{"compound": "C₄H₁₀N₂O₄", "space_group": "#56", "system": "+2% (010) biaxial strain, out-of-plane dimension fixed", "method": "rVV10", "remark": "doubtful", "hole mass (harmonic mean over directions) [m_e]": 6.997}
{"compound": "Al₃Au₄La", "space_group": "#123", "system": "lattice parameters set to LaAu₄Ga₃ values", "method": "HISS", "elastic constant C11 [GPa]": 150.1, "elastic constant C12 [GPa]": 59.73, "elastic constant C13 [GPa]": 80.79, "elastic constant C33 [GPa]": 180.9, "Poisson's ratio (Hill average)": 0.353, "longitudinal speed of sound in a polycrystal [km/s]": 3.735}